| formula | symmetry | functional | result |
|---|---|---|---|
| NpPtNaO6 | P-31c, trigonal | DFT (r2SCAN) | minimum Pt–O interatomic distance 2.01 Å; minimum Np–O interatomic distance 2.03 Å; minimum Na–O interatomic distance 2.38 Å |
| CuK2Rb3As2 | R-3m, rhombohedral | r2SCAN+rVV10 | minimum Cu–As interatomic distance 2.31 Å; minimum K–As interatomic distance 3.39 Å; minimum Rb–Cu interatomic distance 3.42 Å; minimum Rb–K interatomic distance 3.58 Å |
| UCsTe2Cl | P21/m, monoclinic | r2SCAN+rVV10 | minimum U–Cl interatomic distance 2.62 Å; minimum U–Te interatomic distance 3.01 Å; minimum Cs–Cl interatomic distance 3.36 Å |
| PdTi2N | Cmcm, orthorhombic | DFT (r2SCAN) | minimum Ti–N interatomic distance 2.05 Å; shortest Pd–Pd bond length 2.66 Å |
| Pt4Ce3 | R-3, rhombohedral | DFT (r2SCAN) | shortest Pt–Pt bond length 2.87 Å; minimum Ce–Pt interatomic distance 2.89 Å |
| UBr4F | I4/m, tetragonal | r2SCAN+rVV10 | minimum U–F interatomic distance 2.23 Å; minimum U–Br interatomic distance 2.63 Å |
| RhIr | I41/amd | DFT (r2SCAN) | minimum Rh–Ir interatomic distance 2.70 Å |
| Zn9Cu2La | I41/amd, tetragonal | DFT (r2SCAN) | minimum Cu–Zn interatomic distance 2.50 Å; minimum La–Zn interatomic distance 3.26 Å |
| Yb3Li4Si2N6 | C2/m, monoclinic | DFT (r2SCAN) | minimum Si–N interatomic distance 1.71 Å; minimum Li–N interatomic distance 1.95 Å; minimum Yb–N interatomic distance 2.41 Å |
| Co4Sr3RaO12 | P1, triclinic | r2SCAN+U | minimum Co–O interatomic distance 1.82 Å; minimum Sr–O interatomic distance 2.51 Å; minimum Ra–O interatomic distance 2.78 Å |
| ZnIr4Y2Si3 | P-4m2, tetragonal | DFT (r2SCAN) | minimum Ir–Si interatomic distance 2.34 Å; minimum Ir–Zn interatomic distance 2.46 Å; minimum Y–Ir interatomic distance 3.11 Å |
| Ru2As3 | C2/m, monoclinic | DFT (r2SCAN) | minimum Ru–As interatomic distance 2.41 Å |
| Sr2Pd3Ga5 | Ibam | DFT (r2SCAN) | minimum Pd–Ga interatomic distance 2.54 Å; minimum Sr–Ga interatomic distance 3.24 Å |
| AgMg4 | I4/mmm, tetragonal | DFT (r2SCAN) | minimum Mg–Ag interatomic distance 2.85 Å; shortest Mg–Mg bond length 3.09 Å |
| Mn2CaO4 | P-1, triclinic | r2SCAN+U | minimum Mn–O interatomic distance 1.90 Å; minimum Ca–O interatomic distance 2.35 Å |
| Ga3ZnAs4 | I-42m, tetragonal | DFT (r2SCAN) | minimum Zn–As interatomic distance 2.44 Å; minimum Ga–As interatomic distance 2.45 Å |
| Fe3As2O16 | P1, triclinic | r2SCAN+U | shortest O–O bond length 1.20 Å; minimum As–O interatomic distance 1.67 Å; minimum Fe–O interatomic distance 1.86 Å |
| AlCo4La2Ge3 | P-4m2, tetragonal | DFT (r2SCAN) | minimum Co–Ge interatomic distance 2.43 Å; minimum Co–Al interatomic distance 2.45 Å; minimum La–Co interatomic distance 3.16 Å |
| ScFeRbS3 | Cmcm, orthorhombic | DFT (r2SCAN) | minimum Fe–S interatomic distance 2.28 Å; minimum Sc–S interatomic distance 2.61 Å; minimum Rb–S interatomic distance 3.35 Å |
| Ba2SnGeSe5 | Cmc21 | r2SCAN+rVV10 | minimum Ge–Se interatomic distance 2.37 Å; minimum Sn–Se interatomic distance 2.67 Å; minimum Ba–Se interatomic distance 3.23 Å |
| USrKBr6 | P-31c, trigonal | r2SCAN+U | minimum U–Br interatomic distance 2.93 Å; minimum Sr–Br interatomic distance 3.05 Å; minimum K–Br interatomic distance 3.33 Å |
| CuRh2Ca2Si3 | Amm2, orthorhombic | DFT (r2SCAN) | minimum Cu–Si interatomic distance 2.32 Å; minimum Rh–Si interatomic distance 2.38 Å; shortest Si–Si bond length 2.39 Å; minimum Ca–Si interatomic distance 3.03 Å; minimum Ca–Cu interatomic distance 3.06 Å |
| AlAu4Ag4 | I4/mmm, tetragonal | DFT (r2SCAN) | minimum Au–Al interatomic distance 2.78 Å; shortest Ag–Ag bond length 2.83 Å |
| In2TlRbBr4 | P2/m, monoclinic | r2SCAN+rVV10 | minimum In–Br interatomic distance 3.29 Å; minimum Tl–Br interatomic distance 3.33 Å; minimum Rb–Br interatomic distance 3.35 Å |